Calculated properties

formula  symmetry  case  observed  functional  remark  specific surface energy [J/m2]
CSi3  P3m1, trigonal  (11-20) face, thickness t = 6.8 Å  -  DFT-PBE  doubtful: it includes the strain energy of another functional's geometry  0.62
TaNbAl6  C2/m, monoclinic  (0 1 0) face, thickness t = 7.7 Å  -  DFT-r2SCAN  doubtful: it includes the strain energy of another functional's geometry  2.19
Pd3In  Pm-3m, cubic  (1 1 1) face, thickness t = 4.5 Å  -  DFT (LDA)  -  1.56
Cs2SnBrCl5  I4mm, tetragonal  (1 0 0) face, thickness t = 7.4 Å  -  DFT-PBEsol  -  0.09
B11 ZrAg  -  (1 0 0) face, thickness t = 6.9 Å  -  DFT (LDA)  doubtful: it includes the strain energy of another functional's geometry  1.98
ZrTiSi2  Pmn2_1, orthorhombic  (1 0 0) face, thickness t = 3.7 Å  -  DFT-PBEsol  -  2.14
In  I4/mmm, tetragonal  (0 0 1) face, thickness t = 13.7 Å  In (I4/mmm): mean surface energy = 0.63 J/m² (generally measured just below the melting point)  PW91  doubtful: it includes the strain energy of another functional's geometry  0.34
MgTiNi2Bi2  R3m  (11-20) surface, 8.6 Å film  -  MACE-MPA-0 (machine-learned potential)  -  0.82